DFT results

Formula & Symmetry & Method & Result \\
\hline
C$_{9}$H$_{7}$BrN$_{2}$O & P2$_{1}$/c & r2SCAN+rVV10 & magnitude of e²qQ/h at the Br site 553 MHz; highest zero-field quadrupole resonance frequency of the Br nuclei 277 MHz \\
ScZn2Si2 & C2/m & DFT-r2SCAN & magnitude of e²qQ/h at the Zn site 16.6 MHz; highest zero-field quadrupole resonance frequency of the Zn nuclei 4.83 MHz; EFG V$_{zz}$ (Si) 3.78 ×10²¹ V/m²; silicon electric field gradient (EFG) asymmetry parameter 0.39 \\
C$_{4}$H$_{12}$N$_{6}$NiS$_{2}$ & P2$_{1}$/c & r2SCAN+rVV10 & magnitude of e²qQ/h at the S site 32.2 MHz; highest zero-field quadrupole resonance frequency of the S nuclei 16.4 MHz \\
C9H9N3O6RbS2V & P-1 & r2SCAN+rVV10 & magnitude of e²qQ/h at the V site 8.58 MHz; highest zero-field quadrupole resonance frequency of the V nuclei 1.79 MHz \\
Mn2Pd3In & Cmmm & DFT-r2SCAN & magnitude of e²qQ/h at the In site 17.4 MHz; highest zero-field quadrupole resonance frequency of the In nuclei 2.86 MHz \\
barium indium bismuth phosphide (Ba$_{2}$InBiP) & P2$_{1}$/m & r2SCAN+rVV10 & magnitude of e²qQ/h at the Bi site 418 MHz; highest zero-field quadrupole resonance frequency of the Bi nuclei 68.4 MHz; EFG V$_{zz}$ (P) 6.08 ×10²¹ V/m²; phosphorus electric field gradient (EFG) asymmetry parameter 0.44 \\
nickel chromium chloride (NiCrCl$_{6}$) & P$\bar{3}$1m & r2SCAN+U+rVV10 & magnitude of e²qQ/h at the Cr site 5.07 MHz; highest zero-field quadrupole resonance frequency of the Cr nuclei 2.53 MHz; EFG V$_{zz}$ (Cl) -15.8 ×10²¹ V/m²; chlorine electric field gradient (EFG) asymmetry parameter 0.37; magnitude of e²qQ/h at the Cl site 31.2 MHz; highest zero-field quadrupole resonance frequency of the Cl nuclei 16.0 MHz \\
monoclinic VHgBr₂ & P2/c & r2SCAN+U+rVV10 & magnitude of e²qQ/h at the Br site 6.33 MHz; highest zero-field quadrupole resonance frequency of the Br nuclei 3.62 MHz \\
Ti-V-Al compound TiV$_{6}$Al$_{2}$ & C2/m & DFT-r2SCAN & magnitude of e²qQ/h at the Al site 3.50 MHz; highest zero-field quadrupole resonance frequency of the Al nuclei 1.02 MHz \\
Li6AsS5I & Cc & DFT-r2SCAN & magnitude of e²qQ/h at the I site 38.1 MHz; highest zero-field quadrupole resonance frequency of the I nuclei 10.4 MHz \\
C$_{13}$H$_{15}$NO & P$\bar{1}$ & r2SCAN+rVV10 & magnitude of e²qQ/h at the N site 3.15 MHz; highest zero-field quadrupole resonance frequency of the N nuclei 2.71 MHz \\
barium cobalt niobium oxide (BaCoNbO$_{5}$) & C2/c & r2SCAN+U & magnitude of e²qQ/h at the Co site 146 MHz; highest zero-field quadrupole resonance frequency of the Co nuclei 30.1 MHz; EFG V$_{zz}$ (Nb) 6.73 ×10²¹ V/m²; niobium electric field gradient (EFG) asymmetry parameter 0.80; magnitude of e²qQ/h at the Nb site 52.1 MHz; highest zero-field quadrupole resonance frequency of the Nb nuclei 8.22 MHz \\
calcium magnesium molybdenum oxide (Ca$_{2}$MgMoO$_{6}$) & C2/m & DFT-r2SCAN & magnitude of e²qQ/h at the Mg site 2.09 MHz; highest zero-field quadrupole resonance frequency of the Mg nuclei 0.561 MHz; EFG V$_{zz}$ (Mo) 1.86 ×10²¹ V/m²; molybdenum electric field gradient (EFG) asymmetry parameter 0.90; magnitude of e²qQ/h at the Mo site 0.990 MHz; highest zero-field quadrupole resonance frequency of the Mo nuclei 0.266 MHz \\
UOIBr & Pc & r2SCAN+rVV10 & magnitude of e²qQ/h at the I site 240 MHz; highest zero-field quadrupole resonance frequency of the I nuclei 71.0 MHz; EFG V$_{zz}$ (Br) 7.93 ×10²¹ V/m²; bromine electric field gradient (EFG) asymmetry parameter 0.27; magnitude of e²qQ/h at the Br site 59.2 MHz; highest zero-field quadrupole resonance frequency of the Br nuclei 30.0 MHz \\
Zr-Co-Al compound ZrCoAl$_{5}$ & P4/mmm & DFT-r2SCAN & magnitude of e²qQ/h at the Co site 13.1 MHz; highest zero-field quadrupole resonance frequency of the Co nuclei 2.81 MHz \\
Ba-Sr-Pd compound Ba$_{2}$SrPd & Immm & r2SCAN+rVV10 & magnitude of e²qQ/h at the Sr site 50.6 MHz; highest zero-field quadrupole resonance frequency of the Sr nuclei 8.44 MHz; EFG V$_{zz}$ (Pd) -2.66 ×10²¹ V/m²; palladium electric field gradient (EFG) asymmetry parameter 0.94; magnitude of e²qQ/h at the Pd site 42.5 MHz; highest zero-field quadrupole resonance frequency of the Pd nuclei 11.4 MHz \\
C$_{12}$H$_{10}$CuN$_{6}$S$_{2}$ & C2/c & r2SCAN+rVV10 & magnitude of e²qQ/h at the S site 34.9 MHz; highest zero-field quadrupole resonance frequency of the S nuclei 17.4 MHz \\
Mg2HfZr2 & I4/mmm & DFT-r2SCAN & magnitude of e²qQ/h at the Zr site 6.61 MHz; highest zero-field quadrupole resonance frequency of the Zr nuclei 1.98 MHz \\
gadolinium copper aluminum germanide (Gd$_{3}$CuAl$_{3}$Ge$_{2}$) & P$\bar{6}$2m & DFT-r2SCAN & magnitude of e²qQ/h at the Cu site 6.87 MHz; highest zero-field quadrupole resonance frequency of the Cu nuclei 3.44 MHz; EFG V$_{zz}$ (Al) 1.08 ×10²¹ V/m²; aluminum electric field gradient (EFG) asymmetry parameter 0.85; magnitude of e²qQ/h at the Al site 3.83 MHz; highest zero-field quadrupole resonance frequency of the Al nuclei 1.04 MHz \\
PaThSbN$_{2}$ & I4mm & DFT-r2SCAN & magnitude of e²qQ/h at the Sb site 39.5 MHz; highest zero-field quadrupole resonance frequency of the Sb nuclei 11.9 MHz; EFG V$_{zz}$ (N) 0.73 ×10²¹ V/m²; nitrogen electric field gradient (EFG) asymmetry parameter 0.36; magnitude of e²qQ/h at the N site 0.358 MHz; highest zero-field quadrupole resonance frequency of the N nuclei 0.301 MHz \\
ruthenium gallium germanide (Ru$_{2}$GaGe) & P4/mmm & DFT-r2SCAN & magnitude of e²qQ/h at the Ga site 7.22 MHz; highest zero-field quadrupole resonance frequency of the Ga nuclei 3.61 MHz; EFG V$_{zz}$ (Ge) 1.91 ×10²¹ V/m²; germanium electric field gradient (EFG) asymmetry parameter 0.00; magnitude of e²qQ/h at the Ge site 9.06 MHz; highest zero-field quadrupole resonance frequency of the Ge nuclei 1.51 MHz \\
CaLaCuGe3 & Fmmm & DFT-r2SCAN & magnitude of e²qQ/h at the La site 10.2 MHz; highest zero-field quadrupole resonance frequency of the La nuclei 2.18 MHz; EFG V$_{zz}$ (Cu) 3.22 ×10²¹ V/m²; copper electric field gradient (EFG) asymmetry parameter 0.21; magnitude of e²qQ/h at the Cu site 17.1 MHz; highest zero-field quadrupole resonance frequency of the Cu nuclei 8.63 MHz \\
Ni9Sb2As & P4/mmm & DFT-r2SCAN & magnitude of e²qQ/h at the As site 8.49 MHz; highest zero-field quadrupole resonance frequency of the As nuclei 4.25 MHz \\
CrNi2Ru & Pmmn & DFT-r2SCAN & magnitude of e²qQ/h at the Ni site 4.43 MHz; highest zero-field quadrupole resonance frequency of the Ni nuclei 2.25 MHz; EFG V$_{zz}$ (Ru) -2.93 ×10²¹ V/m²; ruthenium electric field gradient (EFG) asymmetry parameter 0.78; magnitude of e²qQ/h at the Ru site 32.5 MHz; highest zero-field quadrupole resonance frequency of the Ru nuclei 8.93 MHz \\